Computed values

rhombohedral Zn3Pb2STe4 (space group R3m, No. 160); r²SCAN; CBM effective mass 0.71 m_0
hexagonal rubidium potassium sodium phosphide RbKNaP (space group P63mc, No. 186); PBEsol; CBM effective mass 0.12 m_0
cubic calcium mercury fluoride Ca3HgF8 (space group Pm-3m, No. 221); r²SCAN; CBM effective mass 0.69 m_0
monoclinic barium copper bismuth telluride BaCuBiTe3 (space group P21/m, No. 11); optB88-vdW; CBM effective mass 0.22 m_0
Li2MgZrSe4 (space group P2/m); PBEsol; CBM effective mass 0.32 m_0
rhombohedral AgSiSb (space group R3m, No. 160); r²SCAN; CBM effective mass 0.21 m_0
monoclinic magnesium niobium sulfide Mg2Nb2S7 (space group C2/m, No. 12); MS1; CBM effective mass 0.53 m_0
triclinic Mg2Si3GeO10 (space group P-1, No. 2); r²SCAN; CBM effective mass 0.43 m_0
tetragonal GaB4P4Sb (space group I-4, No. 82); PBEsol; CBM effective mass 0.31 m_0
tetragonal indium telluride In2Te5 (space group I4/m, No. 87); PBEsol; CBM effective mass 0.30 m_0
rhombohedral LiGePSe (space group R3m, No. 160); HSE06; CBM effective mass 0.12 m_0
RbKCsRhH6 (space group P3m1); r²SCAN+D3(BJ)-ATM+SOC; CBM effective mass 0.64 m_0